tetragonal TiCoCuAl in P4mm, (001) in-plane biaxial strain of +1.6% / PET-OMat-S (machine-learned potential) / ΔE vs. the undeformed cell: 2.341 meV/atom / mean in-plane stress (negative in compression): 1.691 GPa